DFT results

formula & symmetry & case & observed & method & remark & calculated VBM–CBM gap [eV] \\
\hline
InAlTe$_3$ & R3m & atomically thin sheet, 1L nanosheet & - & HSE12 & - & 0.00 \\
TiW$_8$ & I4/mmm & (1 1 0) facet, thickness t = 20.1 Å & - & vdW-DF2 & - & 0.00 \\
Ca2RhIn3 & P63/mmc & (10-10) surface, 5.1 Å film & - & HSE & - & 0.00 \\
Ca$_3$RhIn$_3$Ge$_2$ & P$\bar{6}$2m & (10$\bar{1}$0) facet, thickness t = 6.3 Å & - & HSE & - & 0.00 \\
Sr$_2$CaMg$_3$ & - & (110)-cut slab, ca. 9 Å thick, in the ordered crystal's own setting & - & HISS+SOC & - & 0.00 \\
ZnHg2SeTe2 & C2 & - & - & BEEF-vdW & - & 1.26 \\
ordered Cd$_{0.2}$Hg$_{0.4}$Zn$_{0.4}$Se & I$\bar{4}$m2 & (1 0 0) facet, thickness t = 6.3 Å & - & HISS & - & 2.18 \\
KTlCdSnTe$_4$ & I222 & (0 1 0) facet, thickness t = 16.8 Å & - & HISS & - & 2.20 \\
La$_4$BiAsPTe & P2/m & - & - & r2SCAN+SOC & - & 0.00 \\
Y$_6$RuGa$_2$ & P$\bar{6}$2m & - & - & HSE & - & 0.00 \\
Ba$_2$SbSnP & P2$_1$/m & (0 1 0) facet, thickness t = 6.9 Å & - & HSE & - & 1.28 \\
CoCu$_2$Al$_8$ & C2/m & - & - & HSEsol & - & 0.00 \\
HfNb2Si2 & P4/mbm & (100) surface, 10.2 Å film & - & HSE & - & 0.00 \\
ZrTi$_4$Mn & C2/m & (0 1 0) facet, thickness t = 8.9 Å & - & HSE & - & 0.00 \\
SrYLuF$_8$ & C2 & - & - & DFT-LDA & - & 6.56 \\
Y$_3$Cu$_2$In$_3$ & P$\bar{6}$2m & - & - & GGA-PBEsol & - & 0.00 \\
TiAgZnIn & P4mm & - & - & v2-sregTM & - & 0.00 \\
WTi2O6 & P-31m & - & - & HSE & - & 0.00 \\
SrRuAlO$_6$ & P312 & - & - & HSE & doubtful & 1.10 \\
FeCoGaSi & F-43m & (110) surface, 5.9 Å film & - & HSE & - & 0.00 \\
Y$_3$Ge$_2$ & P4/mbm & (1 0 0) facet, thickness t = 3.8 Å & - & HISS & - & 0.00 \\
karrooite (MgTi$_2$O$_5$) & - & - & band gap = 3.6 eV (298 K) & HSE & - & 4.43 \\
KAgF5 & C2/m & (100) surface, 4.2 Å film & - & GGA-PBEsol & - & 0.00 \\
NbFeGe & Pnma & (0 0 1) facet, thickness t = 10.5 Å & - & HSE & - & 0.00 \\
CoGa$_2$ & I4/mmm & - & - & r2SCAN+rVV10 & - & 0.00 \\
K2MoO2S2 & C2/c & - & - & HSE & - & 3.09 \\
Co$_2$AgCu & R$\bar{3}$m & (11$\bar{2}$0) facet, thickness t = 3.9 Å & - & GGA-PBEsol & - & 0.00 \\
Zr3B4 & Immm & - & - & r2SCAN+rVV10 & - & 0.00 \\
SrH$_2$S$_2$ & P$\bar{3}$m1 & atomically thin sheet, number of layers: 4 & - & BEEF-vdW & - & 3.72 \\
Hf3Ru2Ni & P4/mmm & (110) surface, 9.0 Å film & - & HSE & - & 0.00 \\
orthorhombic Sr₂AcYO₄I₂ & Amm2, #38 & - & - & HSE & - & 4.27 \\
Ag$_2$HgGeS$_3$Se & Cm & (0 1 0) facet, thickness t = 11.9 Å & - & HISS+SOC & - & 2.23 \\